Calculated properties

At the DFT-PBEsol level, tantalum vanadium carbide (Ta$_2$VC$_3$) (Immm) shows an a-axis length of 3.078 angstrom, a unit cell dimension b of 4.360 angstrom, a c of 9.220 angstrom, a ρ$_{calc}$ of 12.05 g/cc and a mean nearest-neighbour distance of 2.155 angstrom. According to DFT-PBE, the Pt-Ni-Ga-Al compound Pt$_2$Ni$_2$Ga$_3$Al$_3$ (Pm) ((001) plane strained biaxially by +3%) has a longest Ni–X distance (X = first-shell neighbor) of 2.973 angstrom and a (001) out-of-plane strain of -2.337 %. At the r²SCAN+rVV10 level, CdZnSn2O6 (R3) shows a theoretical E$_g$^dir of 1.751 eV. At the DFT (LDA) level, SnGe$_3$Si$_2$N$_8$ (Pm) (remark: doubtful: it includes the strain energy of another functional's geometry) shows an E$_f$ of -0.58 eV atom⁻¹. According to DFT-r2SCAN, yttrium scandium iron antimonide (Y$_3$Sc$_3$FeSb$_2$) (Amm2) (uniaxially strained by +2% along [010]) has a longest Fe–X distance (X = first-shell neighbor) of 2.895 angstrom and a strain averaged over the two transverse directions of -0.510 %. According to DFT-PBEsol, Ga$_2$PSb (P3m1) has a min. optical phonon freq. at Γ (imag. as negative) of 47.82 cm⁻¹. At the DFT-PBE level, CsCl-type MnV (remark: doubtful) shows a density of states within about 0.2 eV of the Fermi energy of 0.361 states/eV per atom. According to DFT-PBEsol, HfZrC2 (R-3m) (+1% biaxial strain in the (0001) plane) has a min. optical phonon freq. at Γ (imag. as negative) of 162.6 cm⁻¹. At the MACE-MPA-0 (machine-learned potential) level, AlB2-type VB2 (P6/mmm) (-2% biaxial strain in the (0001) plane) shows an E$_{strain}$ of 14.56 meV per atom and a mean in-plane stress (negative in compression) of -15.37 GPa. At the PBE+D3(BJ) level, InVN2Cl2 (Cm) (-3% biaxial strain in the (100) plane, other dimensions held) shows a mean nearest-neighbour distance of 2.050 angstrom, a shortest N nearest-neighbour distance of 1.642 angstrom and a longest N–X distance (X = first-shell neighbor) of 2.109 angstrom. At the DFT-PBEsol level, SiC (P3m1) (uniaxially strained by +2% along [0001]) shows a hole conductivity effective mass (directional harmonic mean) of 0.607 mₑ, an E$_{strain}$ of 6.779 meV per atom and a stress along the uniaxial loading direction (positive for tension) of 10.38 GPa. As measured, unstrained SiC (alpha, wurtzite, P63mc) has a hole mass of 1 m_e (300 K). At the PBE+D3(BJ) level, HAlO2 (Cmc21) (-0.8% biaxial strain in the (010) plane) shows a hole conductivity effective mass (directional harmonic mean) of 1.231 mₑ, an E$_{strain}$ of 1.400 meV per atom and a mean in-plane stress (negative in compression) of -3.119 GPa. According to revTPSS, niobium ruthenium molybdenum carbide (NbRu$_4$MoC$_6$) (P-6m2) (uniaxially strained by +3% along [0001]) has a density of states within about 0.4 eV of the Fermi energy of 0.533 states/eV per atom. At the PBE+D3(BJ) level, Nb$_2$S$_3$Se (Pm) shows an E$_f$ of -1.11 eV atom⁻¹. According to DFT-PBEsol, niobium titanium carbide (NbTi$_3$C$_4$) (Pmmm) ((001) plane strained biaxially by +1.2%) has an a-axis length of 3.108 angstrom, a unit cell dimension b of 4.388 angstrom, a c of 6.093 angstrom, a ρ$_{calc}$ of 5.686 g/cc, a mean nearest-neighbour distance of 2.169 angstrom and a shortest Ti nearest-neighbour distance of 2.159 angstrom. At the SevenNet-0 (machine-learned potential) level, FeCoB2 (Amm2) (+2% uniaxial strain along [100], other dimensions held) shows an E$_{strain}$ of 4.503 meV per atom and a stress along the uniaxial loading direction (positive for tension) of 9.219 GPa.